Computed values

At the PBE0-D3(BJ)//ωB97X-D3(BJ) (ωB97X-V for some structures) level, the reactant complex of the gas-phase oxidative addition MoCp(CO)(NO) + HCl → MoHCpCl(CO)(NO) (multiplicity: singlet) (remark: not checked against measurements) shows an enthalpy change from the free reactants at 298 K of -73.2 kJ mol⁻¹.
At the ωB97M-V//ωB97X-D3(BJ) level, the reactant-side complex (gas-phase ligand exchange, PtF6 + Si2H6 → PtHF5 + SiH3SiH2F) (total spin 1) (remark: not checked against measurements; strong spin-orbit coupling is left out) shows an enthalpy change from the free reactants at 298 K of -257.3 kJ mol⁻¹.
According to PW6B95-D3(BJ)//ωB97X-D3(BJ), the product complex of the gas-phase protolysis Ru(C2H5)Cp(CO)2 + N2H4 → Ru(NH2NH)(C2H5)(CO)2 + CpH (multiplicity: singlet) (remark: not checked against measurements) has an enthalpy change from the free reactants at 298 K of 73.7 kJ mol⁻¹.
At the PBE0-D3(BJ)//ωB97X-D3(BJ) level, an intermediate of the gas-phase addition WO2Cl2 + BH3 → WH(O)(BH2O)Cl2 (singlet, with both the old and the new bonds) (remark: not checked against measurements) shows an enthalpy change from the free reactants at 298 K of -106.9 kJ mol⁻¹.